DFT results

| crystal | space group | system | theory | remark | result |
|---|---|---|---|---|---|
| near-interface H interstitial in Al₂O₃/Si(001) | - | 7.9 Å into the Si from interface 2, the lower (001) face of Si against Al2O3, bonded to 2 Si at charge +1, bonded to 1 Si at charge -1, Fermi level at the VBM of Si, against H2 molecules | HISS | one site in one model; not checked against measurements | formation energy of the defect with charge q = +1 0.69 eV; formation energy of the defect with charge q = 0 1.77 eV; formation energy of the defect with charge q = -1 2.79 eV |
| β-Si3N4(0001) with 6.0 OH and 6.0 NH per nm² | - | reaction O-H* + hexyne → O-(hexyne·H)* (hexyne = 3-hexyne), 1.50 nm² cell | HSE06-D3(BJ)//r²SCAN+rVV10 | not checked against measurements; the slab has a lower form | energy of the adsorbed products relative to the separated reactants, with surface annealing -1.54 eV |
| amorphous InGaZnO4 | - | O atom (bonded to 2 In, 1 Ga and 1 Zn; 3.25 Å from the defect) at interstitial H (charge -1; as a hydroxyl; nearest metals Zn at 2.3 Å, Ga at 2.3 Å, Ga at 2.5 Å, Ga at 2.6 Å and Zn at 2.9 Å) | r2SCAN | not checked against measurements; a learned potential made the glass; it may ionize in a larger cell; metals trap two of the electrons, and in HSE06 such forms are almost never as stable as charge +1; without the cell's charged background, about 0.2 eV higher per unit of positive charge; with the core hole its sign may differ | initial-state chemical shift of the O 1s binding energy from its mean in the defect-free film 0.31 eV; change in the atom's initial-state O 1s binding energy on introducing the defect -0.04 eV |
| clean (10-10)-oriented AlN surface | - | surface Al atom (bonded to 3 N, and to Cl of the adsorbate; 0.1 Å above the adsorbate-free surface's top heavy atom) beside reacted HCl (split into Cl (on Al) and H (on N)), θ = 1.08 nm⁻² | PBEsol ΔSCF on r²SCAN+rVV10 geometries | its lab check passed, but had no case like this; other products may be lower | Al 2p3/2 chemical shift referenced to the substrate's own Al 2p3/2 line 0.75 eV |
| O vacancy in the interface region of SiO₂ on Si(001), model 2 | - | 1.4 Å into the Si from interface 1, total charge 0, reaction: Si-Si + H2 → Si-H + H-Si | HSE06 | one path at one site in one model; may include a change elsewhere in the stack; the reactants have a lower arrangement; not checked against measurements | forward energy barrier 2.16 eV; reaction energy ΔEr (EFS − EIS) 0.26 eV |
| clean TiN (100) facet | - | reaction RuO4 → RuO3* + O* at a full inhibitor layer of CF3COOH (bound by CF3COOH → C2O2F3* + ½ H2; 5.6 per nm²), 1.78 nm² surface unit cell, gas-phase pressure of 10 Pa | transition-state theory on rev-vdW-DF2//r²SCAN+rVV10 | not checked against measurements; from a constrained structure, not a true saddle; its electronic state is in doubt; other bonds change too; the inhibitors move aside, over an unknown barrier; the product can fall back, so it assumes a further step that takes 1 s; the top may be a constrained point on the way into the layer; with estimated vibrations | lg(r_net / s⁻¹) per site, competing pathways excluded, T = 150 °C -29.1; lg(r_net / s⁻¹) per site, competing pathways excluded, T = 250 °C -23.7; lg(r_net / s⁻¹) per site, competing pathways excluded, T = 350 °C -21.4 |
| gaseous Si(CH3)3 | - | - | ωB97M-V//ωB97X-D3(BJ) | - | ground-state spin degeneracy 2S+1 2 |
| β-strontium disilicide | I4₁/amd, #141 | after r2SCAN structural relaxation | r2SCAN | - | ρ₀λ product along a (constant mean free path approximation) 21.1 ×10⁻¹⁶ Ω m²; resistivity–mean free path product for transport along c, constant-λ approximation 36.1 ×10⁻¹⁶ Ω m²; constant-mean-free-path ρλ (harmonic mean over the three principal axes) 24.5 ×10⁻¹⁶ Ω m² |
| RhSi (rhodium silicide) | Pnma, #62 | rhodium–silicon divacancy | RPBE | the same calculation in r2SCAN missed its lab check on diffusion in compounds; a lower path may exist | energy barrier for migration in the a direction, Em 1.42 eV; sum of defect formation energy and migration barrier along a, stoichiometric crystal at 300 °C 4.51 eV; migration barrier along b 1.37 eV; activation energy for diffusion along b (formation + migration), stoichiometric crystal at 300 °C 4.46 eV; migration energy along b, referenced to the lowest-energy metastable state on the migration path 1.14 eV; migration energy along the c axis 1.94 eV |
| Zn atom dissolved interstitially in amorphous ZrO₂ | - | q = +2, ensemble mean over amorphous models, lowest-energy site in each | r2SCAN | this method missed its lab check; a learned potential made the glass | nearest-neighbor distance of Zn 1.94 angstrom |
| layer of surface-bound CH₃C on (131)-oriented C54-TiSi₂ with silicon–titanium termination (unit cell with a < b < c) | - | surface cell area 1.11 nm² | rev-vdW-DF2 | not checked against measurements; a forced packing, past saturation | integral formation energy per adsorbate at 10.9 nm⁻², CH₄(g)/H₂(g) references 2.29 eV |
| atomic F on the Cl-terminated Si(111) surface, with every outermost Si atom capped by one Cl | - | θ = 0.87 nm⁻² | HSE06-D3//r²SCAN+rVV10 | not checked against measurements; a bond of the surface opens | adsorption energy E_ads (negative = exothermic) -2.62 eV; adsorption energy E_ads, with ½ E(F₂) as the adsorbate reference -1.84 eV |
| IrAl(100) | Pm-3m, #221 | outer planes as cut: Ir/Al/Ir/Al at depths of 0.0/1.5/3.0/4.5 Å | RPBE//rev-vdW-DF2 | not checked against measurements | surface energy σ (at mid-range chemical potentials) 3.02 J/m² |
| bulk MgCl2 | R-3m | etch reaction MgCl2(s) + NH3(g) → MgCl2(NH3)(g) | HSE06-D3(BJ)//r²SCAN+rVV10 | only r2SCAN+rVV10 has a lab check's verdict | overall reaction energy per atom removed 1.49 eV |
| Al₂O₃ on the cation-terminated In₀.₅Ga₀.₅As(001) surface | - | As atom (bonded to 2 Ga at 2.48 Å and 2 In at 2.62 to 2.63 Å; 7.9 Å into the In0.5Ga0.5As from the interface) in a stack | HSE06 | one small model of the interface; the alloy is an ordered stand-in | ground-state intrinsic atomic orbital (IAO) charge on the arsenic atom -0.17 e |
| amorphous In-Ga-Zn oxide (In:Ga:Zn = 1:3:2) | - | O atom (of those within 4 Å) whose 1s level changes most at an O vacancy (charge +2) | HSE06 ΔSCF on r²SCAN geometries | not checked against measurements; a learned potential made the glass; without the cell's charged background, about 0.2 eV higher per unit of positive charge; some sites include a lasting rearrangement of the glass | average O 1s chemical shift from the mean oxygen binding energy in the defect-free film (19 sites) 0.34 eV; O 1s core-level shift (CLS) from the mean O 1s BE of the defect-free film, minimum across 19 sites -0.68 eV; O 1s BE shift vs. the defect-free film's O mean (highest of 19 sites) 0.92 eV; O 1s core-level binding energy shift relative to the O average in the defect-free film, averaged over the 5 sites bonded to 2 Ga and 1 Zn -0.03 eV; mean O 1s binding energy of the 3 sites bound to 3 Ga minus that of all O atoms in the defect-free film 0.46 eV; O 1s core-level binding energy shift relative to the O average in the defect-free film, averaged over the 3 sites bonded to 1 In and 2 Ga 0.56 eV |